Calculated properties

According to r²SCAN, heavily tellurium-doped AlSb (F-43m, 1.1×10²¹ dopant atoms/cm³ on 6.25% of the antimony sites) (periodic array of neutral dopants, at the undoped r2SCAN+rVV10 lattice, site symmetry -43m) (remark: not checked against measurements) has a mean nearest-neighbor distance of Te of 2.751 Å, a displacement of Te from the lattice site of 0.00 Å and a mean nearest-neighbor distance of the replaced atom in the undoped host of 2.667 Å.